{"compound": "clean Ta(110)", "system": "surface Ta atom (bonded to 2 H and 10 Ta, and to Si of the adsorbate; 0.2 Å above the adsorbate-free surface's top heavy atom) beside the adsorbed product of the step SiH4 → SiH3* + H*, coverage 0.81 per nm²", "method": "r2SCAN ΔSCF on r2SCAN+rVV10 geometries", "remark": "its lab check passed, but had no case like this; the product may have lower forms", "E_B(Ta 4f7/2) (E_F = 0, calibrated to one experimental line) [eV]": 22.17, "ΔBE(Ta 4f7/2) vs. the substrate peak [eV]": 0.60, "Ta 4f7/2 CLS in the initial-state approximation, relative to the substrate peak [eV]": 0.61, "ΔBE_final(Ta 4f7/2) vs. substrate peak [eV]": -0.01}